| Compound | Symmetry | Case | Functional | Result |
|---|---|---|---|---|
| Co1 Ni4 Si10 | No. 71 | (100) in-plane biaxial strain of -3% | GFN1-xTB (tight binding) | energy relative to the unstrained structure 11.65 meV/atom; average in-plane normal stress (+ tensile, − compressive) -4.103 GPa |
| Al1 As1 In1 Sb1 | No. 156 | ε_[11-20] = +0.5%, uniaxial | PET-OMat-S+D3(BJ) (machine-learned potential) | energy relative to the unstrained structure 0.109 meV/atom; uniaxial stress (+ tensile, − compressive) 0.271 GPa |
| S1 Se1 W1 | - | ultrathin sheet, both in-plane lattice constants changed by +2.4% | GFN1-xTB (tight binding) | energy relative to the unstrained structure 13.69 meV/atom; average in-plane stress (tensile positive) 2.862 N/m |
| tetragonal SrHfO3 | - | (001) in-plane biaxial strain of -0.8% | PET-MAD-S 1.6+D3(BJ) (machine-learned potential) | energy relative to the unstrained structure 1.722 meV/atom; average in-plane normal stress (+ tensile, − compressive) -2.579 GPa |
| Si5Ge3Sn2 | R3m | -1.5% biaxial strain in the (0001) plane | PET-OMat-S (machine-learned potential) | energy relative to the unstrained structure 4.637 meV/atom; average in-plane normal stress (+ tensile, − compressive) -2.114 GPa |
| Al1 As2 Ga2 Sb1 | No. 156 | ε_[11-20] = -1%, uniaxial | GGA-PBE | energy relative to the unstrained structure 0.560 meV/atom; uniaxial stress (+ tensile, − compressive) -0.793 GPa |
| Sn2S3Se | P3m1 | -1% biaxial strain in the (0001) plane | SevenNet-0+D3(BJ) (machine-learned potential) | energy relative to the unstrained structure 1.757 meV/atom; average in-plane normal stress (+ tensile, − compressive) -1.256 GPa |
| Cd1 S2 Te2 Zn3 | No. 35 | +1.5% uniaxial deformation along [001], cell otherwise fixed | PET-OMAD-S (machine-learned potential) | energy relative to the unstrained structure 1.295 meV/atom; uniaxial stress (+ tensile, − compressive) 1.106 GPa |
| chalcopyrite CdSnSb2 | - | (001) in-plane biaxial strain of +1.5% | GGA-PBEsol | energy relative to the unstrained structure 2.236 meV/atom; average in-plane normal stress (+ tensile, − compressive) 0.795 GPa |
| Cd1 Hg1 Se1 Te1 | No. 156 | -1.5% uniaxial deformation along [0001], cell otherwise fixed | Stillinger-Weber (force field) | energy relative to the unstrained structure 1.787 meV/atom; uniaxial stress (+ tensile, − compressive) -1.248 GPa |
| La3FeAl2O9 | P4/mmm | +3% uniaxial strain along [001], other dimensions held | CHGNet 0.3.0 (machine-learned potential) | energy relative to the unstrained structure 8.130 meV/atom; uniaxial stress (+ tensile, − compressive) 7.316 GPa |
| wurtzite SiGe | No. 186 | (10-10) in-plane biaxial strain of +2.4%, no out-of-plane cell relaxation | PET-OMat-S (machine-learned potential) | energy relative to the unstrained structure 13.45 meV/atom; average in-plane normal stress (+ tensile, − compressive) 3.894 GPa |